First-principles data

| crystal | symmetry | case | functional | formation energy from the elements [eV per atom] |
|---|---|---|---|---|
| In₄Se₃S | Pm | two-dimensional crystal, 1 ML | rVV10 | -0.44 |